r2SCAN molecular dynamics predicts that one impact of a neutral 50 eV Ar atom on hydroxylated monoclinic HfO2(-111), with 2.3 terminal OH, 2.3 bridging OH and 2.3 H2O per nm² (incident along the normal, aimed at a point 0.1 Å from the highest Hf atom, on a line that passes 1.78 Å from O 1.0 Å below the top and 0.10 Å from Hf 2.1 Å below the top, slab at 0 K, depths below the host's highest atom, negative above it) (remark: the pseudopotentials make the closest collision's repulsion too high; the total energy wasn't well conserved; one trajectory, not a mean) has a kinetic energy of the substrate at t = 26.8 fs of 22.87 eV, a kinetic energy of the substrate at t = 34.1 fs of 25.12 eV, a kinetic energy of the substrate at t = 40.6 fs of 23.67 eV, a kinetic energy of the substrate at t = 47 fs of 22.53 eV, a kinetic energy of the substrate at t = 53.4 fs of 20.22 eV and a kinetic energy of the substrate at t = 94.1 fs of 10.81 eV.
r2SCAN molecular dynamics gives one impact of a neutral 25 eV Ar atom on HCl-treated α-cristobalite SiO2(101), 4.9 single silanols and 4.9 added HCl per nm² (incident along the normal, aimed at a point 0.1 Å from the highest Si atom, on a line that passes 1.42 Å from Cl 2.3 Å above the top and 0.07 Å from H 0.8 Å above the top, slab at 0 K, depths below the host's highest atom, negative above it) (remark: the total energy wasn't well conserved; one trajectory, not a mean) a kinetic energy of the substrate at t = 484.3 fs of 2.86 eV.